hybrid DFT (HSE06) predicts that trigonal SiAsH (space group P3m1) has a computed band gap of 2.67 eV.

DFT (r2SCAN) gives trigonal Mg2CuAsS (space group P3m1) a volume of 21.0 Å³ per atom.

r2SCAN's bands with HSE06's correction to the gap (without spin-orbit coupling) gives trigonal CaBePH (space group P3m1) (temperature: 300, carriers: holes, doping: 19) a computed band gap of the bands used of 1.81 eV.

r2SCAN+rVV10 predicts that trigonal BiF3 (space group P-3m1) has a computed band gap of 4.67 eV.

r2SCAN, harmonic gives triclinic NaLiSO4 (space group P1) a lowest optical phonon at Γ (negative if imaginary) by r2SCAN of 68 cm⁻¹, a highest phonon at Γ without the LO shift by r2SCAN of 1137 cm⁻¹, a lowest phonon among the waves that double the cell (negative if imaginary) by r2SCAN of -41 cm⁻¹, a most imaginary phonon (negative, or 0 if there is none) by r2SCAN of -41 cm⁻¹ and a top of the phonon spectrum by r2SCAN of 1224 cm⁻¹.

DFT (r2SCAN) gives NaCuTa2N4 (space group P-3m1) a density of 8.64 g/cm³, an energy above competing phases of 75 meV/atom and a cohesive energy of 5.91 eV/atom.

a learned potential, quasi-harmonic to first order, on a structure that the potential relaxed and DFT didn't predicts that orthorhombic LuCrC2 (space group Pnma) has a mean linear thermal expansion at 300 K by a learned potential of 7.2 10⁻⁶/K, a mean linear thermal expansion from 300 to 1000 K by a learned potential of 8.6 10⁻⁶/K, a mean Grüneisen parameter at 300 K by a learned potential of 1.59, a thermal pressure coefficient at 300 K by a learned potential of 4.45 MPa/K, a thermal expansion along a at 300 K by a learned potential of -0.4 10⁻⁶/K and a thermal expansion along b at 300 K by a learned potential of 16.8 10⁻⁶/K.

DFT (r2SCAN) predicts that orthorhombic CaSiP2 (space group P2_12_12_1) has a mean linear thermal expansion at 300 K in the full quasi-harmonic approximation by r2SCAN of 8.5 10⁻⁶/K, a share of the positive part of the expansion at 300 K that modes with a negative Grüneisen parameter cancel, by r2SCAN of 4 % and a thermal expansion along the least expanding axis at 300 K by r2SCAN of 7.6 10⁻⁶/K.

r2SCAN, of the electrons alone predicts that rhombohedral LiICl2 (space group R-3m) has a birefringence of 0.733 and a refractive index of 1.931.

r2SCAN+rVV10 predicts that hexagonal KLiTe (space group P-6m2) has a net moment of 0.00 μB per atom.

HSE06 with spin-orbit coupling predicts that tetragonal BaPbW2O8 (space group I-4) has an excess of the least direct gap over the band gap by HSE06 with spin-orbit coupling of 0.32 eV and a narrowing of HSE06's band gap by spin-orbit coupling of 0.43 eV.

r2SCAN+rVV10 gives monoclinic Rb3AuPb4H2 (space group Cm) a net moment of 0.00 μB per atom.